| Formula | System | Method | Remark | Initial mean ICOHP of intact O–Mg backbonds, surface O later bonded to 1 added H [eV] | ICOHP_avg,after of retained O–Mg back bonds for surface O coordinated by 1 added H [eV] |
|---|---|---|---|---|---|
| HCl-adsorbed MgO(100) (surface density 2.8 HCl nm⁻², no preadsorbed species) | 1.41 nm² cell | r²SCAN+rVV10 | a rebuilt layer, which a real surface needn't reach; from a provisional projection | -1.45 | -1.14 |